Ca2Pt7GaP3 (I-4m2), neutral Pt vacancy (site 3 of 4), 26-atom cell, from the pure elements / r2SCAN+D3(BJ)-ATM+SOC (remark: doubtful: it includes the strain energy of another functional's geometry) / defect formation enthalpy ΔHf: 1.18 eV
orthorhombic strontium platinum palladium phosphide Sr4PtPd5P6 (Immm), neutral Sr self-interstitial (Sr_i), relative to the pure elements, supercell of 32 atoms / GGA-PBEsol / defect formation enthalpy ΔHf: 3.49 eV
monoclinic La-Ag-Zn compound LaAg8Zn4 (C2/m), neutral Ag self-interstitial (Ag_i), relative to the pure elements, supercell of 26 atoms / GGA-PBEsol / defect formation enthalpy ΔHf: 1.98 eV
hexagonal Sc-Zn-Bi compound Sc6ZnBi2 (P-62m), neutral antisite Zn on the Bi sublattice (Zn_Bi), relative to the pure elements, supercell of 27 atoms / MACE-MPA-0 (machine-learned potential) / defect formation enthalpy ΔHf: 1.20 eV
YPt2Al (R-3m), neutral Pt vacancy, 32-atom cell, from the pure elements / GGA-PBEsol / defect formation enthalpy ΔHf: 1.59 eV
monoclinic yttrium scandium aluminum nitride YSc4AlN6 (P2/m), neutral antisite Al on the Sc sublattice (Al_Sc) (site 2 of 2), relative to the pure elements, supercell of 24 atoms / SG4 / defect formation enthalpy ΔHf: 2.25 eV
tetragonal VTi2CN2 (I4mm), neutral missing C atom (Va_C), relative to the pure elements, supercell of 30 atoms / PET-OMAD-S (machine-learned potential) / defect formation enthalpy ΔHf: 0.75 eV
monoclinic magnesium gallium tin nitride MgGaSnN3 (Cc), neutral missing Sn atom (v_Sn), relative to the pure elements, supercell of 36 atoms / HSE06 / defect formation enthalpy ΔHf: 7.62 eV
monoclinic hafnium titanium chromium carbide Hf4TiCrC4 (C2/m), neutral interstitial N atom (N_i), relative to the pure elements, supercell of 30 atoms / PET-OMat-S (machine-learned potential) / defect formation enthalpy ΔHf: -3.00 eV
trigonal ordered Ga0.125Al0.875P (P3m1), neutral antisite Al on the P sublattice (Al_P) (site 3 of 8), relative to the pure elements, supercell of 48 atoms / r²SCAN / defect formation enthalpy ΔHf: 4.74 eV
tetragonal ordered CaAu2In0.5Al1.5 (P-4m2), neutral Ca self-interstitial (Ca_i), relative to the pure elements, supercell of 30 atoms / HSE06 (remark: doubtful: it includes the strain energy of another functional's geometry) / defect formation enthalpy ΔHf: 2.21 eV
triclinic magnesium scandium vanadium oxide MgSc2VO6 (P1), neutral vanadium self-interstitial, relative to the pure elements, supercell of 30 atoms / HSE06 / defect formation enthalpy ΔHf: -1.49 eV
rhombohedral Ca-Pt-Zn compound Ca2Pt3Zn (R-3m), neutral missing Ca atom (v_Ca), relative to the pure elements, supercell of 24 atoms / r2SCAN+SOC / defect formation enthalpy ΔHf: 2.17 eV
Pt4Ni3Cu9 (Amm2), neutral Ni vacancy (next to 7 Cu, 1 Ni and 4 Pt), 32-atom cell, from the pure elements / r2SCAN+rVV10 (remark: doubtful: it includes the strain energy of another functional's geometry) / defect formation enthalpy ΔHf: 1.22 eV
tetragonal Nb-V-Al compound NbVAl6 (P4/mmm), neutral missing Al atom (Va_Al) (next to 8 Al, 2 Nb and 2 V), relative to the pure elements, supercell of 32 atoms / HSE06 (remark: doubtful: it includes the strain energy of another functional's geometry) / defect formation enthalpy ΔHf: 3.19 eV
cubic W-Ir compound WIr7 (Fm-3m), neutral antisite Ir on the W sublattice (Ir_W), in the tungsten-rich limit, using a cell of 32 atoms / OFR2 / defect formation enthalpy ΔHf: 1.43 eV
orthorhombic thallium copper hafnium selenide TlCuHfSe3 (Cmcm), neutral Hf self-interstitial (Hf_i), relative to the pure elements, supercell of 36 atoms / r2SCAN+SOC (remark: doubtful: it includes the strain energy of another functional's geometry) / defect formation enthalpy ΔHf: 1.58 eV
SrAu2In (P63/mmc), neutral Au vacancy, 32-atom cell, from the pure elements / r²SCAN / defect formation enthalpy ΔHf: 0.80 eV
cubic Ta-Cu compound Ta3Cu (Pm-3n), neutral antisite Ta on the Cu sublattice (Ta_Cu), in the tantalum-rich limit, using a cell of 32 atoms / r²SCAN / defect formation enthalpy ΔHf: -0.39 eV
lead zinc telluride PbZnTe2, neutral missing Zn atom (v_Zn) in a sheet, relative to the pure elements, supercell of 36 atoms / r²SCAN / defect formation enthalpy ΔHf: 1.92 eV
orthorhombic copper aluminum tin selenide CuAlSnSe4 (Imma), neutral Cu self-interstitial (Cu_i), relative to the pure elements, supercell of 28 atoms / HSE06 (remark: doubtful: it includes the strain energy of another functional's geometry) / defect formation enthalpy ΔHf: 0.46 eV
tetragonal strontium iridium indium antimonide Sr2Ir4InSb3 (P-4m2), neutral missing Ir atom (v_Ir) (site 3 of 3), relative to the pure elements, supercell of 40 atoms / PET-OMAD-S (machine-learned potential) / defect formation enthalpy ΔHf: 0.04 eV
cubic Ir-In compound IrIn2 (Fm-3m), neutral antisite Ir on the In sublattice (Ir_In), in the iridium-rich limit, using a cell of 24 atoms / r²SCAN (remark: doubtful) / defect formation enthalpy ΔHf: 1.35 eV
trigonal In3AgAuPtY3 (P3), neutral antisite Ag on the In sublattice (Ag_In), relative to the pure elements, supercell of 27 atoms / r²SCAN / defect formation enthalpy ΔHf: 0.71 eV
VMo3Ga2C2 (P3m1), neutral Ga-on-V antisite, 32-atom cell, from the pure elements / GGA-PBEsol / defect formation enthalpy ΔHf: 2.75 eV
cubic Nb-V-Mo compound NbVMo2 (Fm-3m), neutral antisite vanadium on the Nb sublattice, relative to the pure elements, supercell of 32 atoms / r2SCAN+SOC / defect formation enthalpy ΔHf: 0.00 eV
monoclinic Ti7WSi5Ge3 (Pm), neutral missing Ti atom (v_Ti) (site 3 of 7), relative to the pure elements, supercell of 32 atoms / r²SCAN (remark: doubtful: it includes the strain energy of another functional's geometry) / defect formation enthalpy ΔHf: 1.90 eV
cubic titanium ruthenium cobalt germanide TiRuCoGe (F-43m), neutral antisite Ge on the Co sublattice (Ge_Co), relative to the pure elements, supercell of 32 atoms / PET-OMat-S (machine-learned potential) / defect formation enthalpy ΔHf: 2.30 eV
triclinic Mo-Cu-Al compound MoCuAl10 (P-1), neutral antisite Mo on the Al sublattice (Mo_Al) (next to 9 Al and 3 Mo), relative to the pure elements, supercell of 36 atoms / HSE06 (remark: doubtful: it includes the strain energy of another functional's geometry) / defect formation enthalpy ΔHf: 0.23 eV
orthorhombic barium tin telluride BaSn2Te3 (Pmc21), neutral Te self-interstitial (Te_i), relative to the pure elements, supercell of 24 atoms / MACE-MPA-0 (machine-learned potential) / defect formation enthalpy ΔHf: 1.06 eV
tetragonal lanthanum cobalt nickel silicide La2Co3NiSi4 (P-4m2), neutral antisite Ni on the Co sublattice (Ni_Co) (site 1 of 3), relative to the pure elements, supercell of 30 atoms / HSE06 (remark: doubtful: it includes the strain energy of another functional's geometry) / defect formation enthalpy ΔHf: -0.86 eV
trigonal silver chromium oxide Ag2CrO2 (P-3m1), neutral antisite Ag on the Cr sublattice (Ag_Cr), relative to the pure elements, supercell of 35 atoms / r2SCAN+rVV10 (remark: doubtful: it includes the strain energy of another functional's geometry) / defect formation enthalpy ΔHf: 6.61 eV